Calculations on Ba4Sb2O in I4mm with DFT-HSE06 yield a calculated VBM–CBM gap of 1.19 eV.
Calculations on Dy3Hg4Cd in R-3m with r2SCAN+rVV10 yield a G-modulus of 26 GPa and a tensile modulus of 71 GPa.
With DFT-r2SCAN, we obtain for CaZn₂(0 1 1) in Imma a r2SCAN-calculated energy of nondissociative adsorption of CH₄ of -0.16 eV.
With the study of a defect (r2SCAN, against HSE06's band edges), we obtain for the point defect In_Zn in chalcopyrite ZnGeP₂ a ΔHf of the defect at EF = E_VBM + Eg/2 in its most favorable growth limit of 0.41 eV.
With r2SCAN+rVV10, we obtain for Mo₈Cr in I4/mmm a maximum atomic magnetic moment μ_max of 1.22 μB, a volume magnetization μ0M of 0.00 T, an absolute value of the spin polarization at EF of 0.00 % and an energy gain of the FM state over the most stable alternative spin configuration of -30 meV per magnetic atom.
Calculations on Na2Ba2Mg15 in R-3m with DFT-HSE06 yield a calculated VBM–CBM gap of 0.00 eV.
With DFT-r2SCAN, we obtain for AuSn₈W₇O₃₂(1 0 0) in P1 (remark: may be polar) a surface energy per unit area of 0.36 J/m^2.
With r2SCAN+D4, we obtain for BiBr₂F in Immm a net magnetic moment μ of 0.00 μB/atom.
With DFT-r2SCAN, we obtain for Pt₅CdAs(1 1 2) in P4/mmm a surface energy per unit area of 1.34 J/m^2.
Calculations on AgSn₄Se₈(0001) in R3̄m with RPBE yield a surface energy per unit area of 0.07 J/m^2.
With DFT-r2SCAN, we obtain for CaCu in Cmcm a G-modulus of 20 GPa and a tensile modulus of 51 GPa.
Calculations on Ba at infinite dilution in Hf₅ZrN₅ in C2/m with DFT-r2SCAN yield a heat of solution of barium on the zirconium sublattice of 5.04 eV, a solution energy of Ba on the Zr site at saturation of 5.04 eV and a volume change per Ba atom substituting for Zr of 15.3 Å³.
Calculations on Ba₂Hf₂Ta₁₃O₃₂(0001) in R3̄ with DFT-r2SCAN yield a work function φ of 4.32 eV.
With r2SCAN+rVV10, we obtain for Li₂Mg₃Cl₈(1 0 0) in C2/m an E_vac − E_VBM of 8.67 eV.
Calculations on AcBiOTe₂ in P4/nmm with optB86b-vdW yield an E_form of -1.61 eV per atom.
With DFT-r2SCAN, we obtain for Hf₈ON₂ in C2/m a mass per unit volume of 13.28 g/cc, a decomposition energy (negative if stable) of 31 meV atom⁻¹, a cohesive energy of 7.02 eV per atom and a total DOS at the Fermi energy of 0.43 per eV per atom.
With r2SCAN+rVV10, we obtain for TlNb6Te8 in P-3 a net magnetic moment μ of 0.00 μB/atom.
Calculations on Sc₃MoN₄ in C2/m with DFT-HSE06 yield a calculated Eg (direct) of 0.84 eV.
Calculations on Pb₅Zr₅O₁₄ in P1 with r2SCAN+U+rVV10 yield an atomic volume of 15.2 Å³/atom.
With DFT-PBEsol, we obtain for Ag₂GeSeS₂ in Cmc2₁ a bulk modulus B of 61 GPa.
With DFT-r2SCAN, we obtain for NaZr₃N₄ in R3̄m a mass per unit volume of 5.76 g/cc, a decomposition energy (negative if stable) of 23 meV atom⁻¹, a cohesive energy of 6.33 eV per atom and a total DOS at the Fermi energy of 0.17 per eV per atom.
Calculations on the (10-11) surface of K2Si in R-3m with r2SCAN+rVV10 yield a work function φ of 1.85 eV.
Calculations on TiIr(1 1 0) in Cmmm with DFT-r2SCAN yield a r2SCAN-calculated energy of nondissociative adsorption of H₂O of -0.95 eV.
With the study of adsorption in BEEF-vdW (on RPBE's structures), we obtain for the (102) surface of FeCoB2 in Pmc21 a standard deviation of the oxygen adsorption energy over the BEEF-vdW ensemble of 0.21 eV.